compound  space group  theory  remark  mixing energy relative to BaSiO$_3$ and SrSiO$_3$ in the R$\bar{3}$m structure [meV/atom]
Sr$_2$BaSi$_3$O$_9$  R3m, No. 160  PBEsol+D3  doubtful: it includes the strain energy of another functional's geometry  12.42